* CaVO$_{2}$ (space group C2/m): PBEsol atomic volume 11.1 Å^3/atom